DFT results

Calculations on YRhSn2 (Cmcm) with DFT-r2SCAN yield a net magnetic moment μ of 0.00 μB/atom.

Calculations on Pb2GeTeSe2 (P3m1, #156) with r2SCAN, of the electrons alone, at long wavelengths yield a n_max − n_min of 0.169 and a n of 4.710.

With DFT-r2SCAN, we obtain for CaTl5O2 (R-3m) a density ρ of 9.53 g/cm^3, a decomposition energy (negative if stable) of 37 meV atom⁻¹, a cohesive energy per atom of 3.30 eV/atom and a density of states at the Fermi energy of 0.28 per eV per atom.

With r2SCAN+rVV10, we obtain for Pb2HgS2I2 (C2/m, #12) a density ρ of 6.93 g/cm^3, a decomposition energy (negative if stable) of -2 meV atom⁻¹ and a cohesive energy per atom of 2.87 eV/atom.

With r2SCAN with independent particles and HSE06's gap, we obtain for ThTe2Br2 (P-1, #2) (gap: HSE06, wavelength: 589, thickness: 500) an ε_∞ (IPA) of 6.16.

Calculations on Ga3AsO6 (Pm, #6) with r2SCAN+D4 yield a calculated bandgap energy of 3.41 eV.

Calculations on Ra2SrI6 (I4/mmm, #139) with DFT-r2SCAN yield an optical permittivity ε_opt of 3.53.

Calculations on NbRe (Pm-3m, #221) with DFT-r2SCAN yield a density ρ of 14.27 g/cm^3, a decomposition energy (negative if stable) of -84 meV atom⁻¹, a cohesive energy per atom of 7.34 eV/atom and a density of states at the Fermi energy of 0.22 per eV per atom. Measurements on Nb0.5Re0.5 (alloy, σ, P42/mnm) find a density of 14.4 g/cm³.

With DFT-r2SCAN, we obtain for half-Heusler NbRuSb (F-43m) a ΔE_f of -0.53 eV/atom.

Calculations on Tl2Sr2O3 (I213, #199) with a learned potential, at 300 K with vibrations, on a structure that the potential relaxed and DFT didn't yield a finite-temperature volume V at 300 K (MLIP, vibrations included) of 18.35 Å3/atom.

Calculations on spinel tin(IV) nitride with DFT-r2SCAN yield a m*_DOS,e of 0.12 m₀, a smallest principal value of the conduction-band effective mass tensor of 0.12 m₀, a largest principal value of the conduction-band effective mass tensor of 0.12 m₀, a CB to CB+1 separation ΔE at the CBM k-point of 1.31 eV, a m*_DOS,h of 14.94 m₀ and a m_h* along the lightest direction of 2.33 m₀.

Calculations on ZnAl (P63/mmc) with DFT-r2SCAN yield an electrical resistivity of a square nanowire 8 nm wide at 300 K (r2SCAN) of 11.1 μΩ-cm.